Calculated properties

r2SCAN predicts that Ga3 Rh1 Sn2 Y3(10-10) in P-62m (18.6 Å film) has an average nearest-neighbor distance of 2.762 Å, a film thickness t from the outermost nuclear positions of 17.06 Å and a min. internuclear distance of 2.584 Å.
r2SCAN predicts that the (101) surface of WPt3Cu2 in P4/mmm (8.0 Å film) has an average nearest-neighbor distance of 2.557 Å, a film thickness t from the outermost nuclear positions of 7.197 Å and a min. internuclear distance of 2.361 Å.
r2SCAN predicts that Au2 La1(110) in Imma (3.9 Å film) has an average nearest-neighbor distance of 2.877 Å, a film thickness t from the outermost nuclear positions of 3.231 Å and a min. internuclear distance of 2.859 Å.
rVV10 gives a freestanding sheet of F4 Ge1 Mg1 in P1 (2 layers) an average nearest-neighbor distance of 1.930 Å, a geometric thickness (center to center of the outermost atoms) of 11.07 Å and an average spacing between adjacent layers of 6.243 Å.
r2SCAN gives C3 Ti2 V1(100) in I4/mmm (4.5 Å film) an average nearest-neighbor distance of 2.055 Å, a film thickness t from the outermost nuclear positions of 3.085 Å and a min. internuclear distance of 1.989 Å.
r2SCAN predicts that In1 La2 Pt2(100) in P4/mbm (11.8 Å film) has an average nearest-neighbor distance of 2.951 Å, a film thickness t from the outermost nuclear positions of 10.56 Å and a min. internuclear distance of 2.915 Å.
r2SCAN gives Al6 Ni5 Ru1(010) in Cmmm (12.3 Å film) an average nearest-neighbor distance of 2.458 Å, a film thickness t from the outermost nuclear positions of 10.41 Å and a min. internuclear distance of 2.407 Å.
HSE06 predicts that Br2 Cl4 Rb2 Zr1(101) in I4/m (17.9 Å film) has an average nearest-neighbor distance of 2.710 Å, a film thickness t from the outermost nuclear positions of 15.42 Å and a min. internuclear distance of 2.442 Å.
r2SCAN gives B1 Rh2 Zn1(110) in Cmcm (13.9 Å film) an average nearest-neighbor distance of 2.208 Å, a film thickness t from the outermost nuclear positions of 12.98 Å and a min. internuclear distance of 2.008 Å.
r2SCAN predicts that Au2 Ir1 Zn5(100) in I4/mmm (6.0 Å film) has an average nearest-neighbor distance of 2.592 Å and a min. internuclear distance of 2.505 Å.
r2SCAN predicts that Cr1 Mo1 V2(110) in P4/mmm (8.4 Å film) has an average nearest-neighbor distance of 2.470 Å, a film thickness t from the outermost nuclear positions of 6.446 Å and a min. internuclear distance of 2.410 Å.
r2SCAN predicts that the (100) surface of HfTi2N in Cmmm (6.8 Å film) has an average nearest-neighbor distance of 2.106 Å, a film thickness t from the outermost nuclear positions of 4.799 Å and a min. internuclear distance of 2.047 Å.
r2SCAN gives Al1 Ni1 Yb1(10-10) in P-62m (17.1 Å film) an average nearest-neighbor distance of 2.627 Å, a film thickness t from the outermost nuclear positions of 16.65 Å and a min. internuclear distance of 2.460 Å.
PBEsol predicts that a (110) slab of Hf1 Pd2 Sn1 (about 9 Å thick, with Zr for the outermost Hf) has an average nearest-neighbor distance of 2.755 Å, a geometric thickness (center to center of the outermost atoms) of 7.241 Å and a substituent–host NN distance in the slab of 2.764 Å.
r2SCAN predicts that In1 Mg2 N1(11-20) in P6_3/mmc (6.4 Å film) has an average nearest-neighbor distance of 2.224 Å, a film thickness t from the outermost nuclear positions of 4.560 Å and a min. internuclear distance of 1.971 Å.
HSE06 gives rhombohedral indium(III) oxide(0001) (7.3 Å film) an average nearest-neighbor distance of 2.058 Å, a film thickness t from the outermost nuclear positions of 5.029 Å and a min. internuclear distance of 1.978 Å.
r2SCAN predicts that the (110) surface of Y5Ru4Ga in P4/mmm (9.6 Å film) has an average nearest-neighbor distance of 2.857 Å, a film thickness t from the outermost nuclear positions of 7.610 Å and a min. internuclear distance of 2.760 Å.
r2SCAN gives the (110) surface of Y2ZrAs3 in I4/mmm (11.2 Å film) an average nearest-neighbor distance of 2.758 Å, a film thickness t from the outermost nuclear positions of 8.868 Å and a min. internuclear distance of 2.594 Å.
r2SCAN predicts that Co2 Mo1 Ni1(100) in I-4m2 (3.5 Å film) has an average nearest-neighbor distance of 2.449 Å, a film thickness t from the outermost nuclear positions of 1.788 Å and a min. internuclear distance of 2.441 Å.
r2SCAN gives Ag1 Cu1 Hg1 S4 Si1(100) in I-4 (8.3 Å film) an average nearest-neighbor distance of 2.259 Å, a film thickness t from the outermost nuclear positions of 7.954 Å and a min. internuclear distance of 2.056 Å.
r2SCAN predicts that orthorhombic perovskite SrNbO3(100) (5.7 Å film) has an average nearest-neighbor distance of 2.042 Å, a film thickness t from the outermost nuclear positions of 4.776 Å and a min. internuclear distance of 1.833 Å.
r2SCAN gives In4 Sc5 Zr1(110) in P4/mmm (9.3 Å film) an average nearest-neighbor distance of 3.039 Å, a film thickness t from the outermost nuclear positions of 7.405 Å and a min. internuclear distance of 2.960 Å.
r2SCAN+rVV10 gives a freestanding sheet of CdCl2-type cobalt(II) chloride (1 layer) an average nearest-neighbor distance of 2.427 Å, a geometric thickness (center to center of the outermost atoms) of 2.662 Å and a lattice parameter a of 3.516 Å.
r2SCAN gives Pt1 Ru4(10-10) in P6_3/mmc (4.7 Å film) an average nearest-neighbor distance of 2.582 Å, a film thickness t from the outermost nuclear positions of 3.128 Å and a min. internuclear distance of 2.556 Å.
PBEsol gives the (110) surface of Ti2MoFe in P4/mmm (6.4 Å film) an average nearest-neighbor distance of 2.541 Å, a film thickness t from the outermost nuclear positions of 4.428 Å and a min. internuclear distance of 2.449 Å.
HSE06 gives Ba2 S6 Th1(100) in P4_2/nmc (10.9 Å film) an average nearest-neighbor distance of 2.536 Å, a film thickness t from the outermost nuclear positions of 9.866 Å and a min. internuclear distance of 2.072 Å.
r2SCAN predicts that Co7 Ga3(010) in C2/m (6.0 Å film) has an average nearest-neighbor distance of 2.412 Å, a film thickness t from the outermost nuclear positions of 4.332 Å and a min. internuclear distance of 2.351 Å.
PBEsol gives C3 Cr2 Ti2(10-11) in R-3m (7.6 Å film) an average nearest-neighbor distance of 1.928 Å, a film thickness t from the outermost nuclear positions of 6.120 Å and a min. internuclear distance of 1.818 Å.
r2SCAN gives Al2 Hf1 Pd8(010) in Immm (10.3 Å film) an average nearest-neighbor distance of 2.586 Å, a film thickness t from the outermost nuclear positions of 9.511 Å and a min. internuclear distance of 2.467 Å.
r2SCAN predicts that the (110) surface of Mg5Pd4Sn in P4/mmm (4.4 Å film) has an average nearest-neighbor distance of 2.696 Å, a film thickness t from the outermost nuclear positions of 2.579 Å and a min. internuclear distance of 2.625 Å.
r2SCAN gives the (10-10) surface of Pt2AuSn6 in P-31m (5.8 Å film) an average nearest-neighbor distance of 2.602 Å, a film thickness t from the outermost nuclear positions of 3.621 Å and a min. internuclear distance of 2.582 Å.
HSE06 predicts that the (100) surface of HgZn4Te5 in Imm2 (6.5 Å film) has an average nearest-neighbor distance of 2.631 Å, a film thickness t from the outermost nuclear positions of 4.981 Å and a min. internuclear distance of 2.595 Å.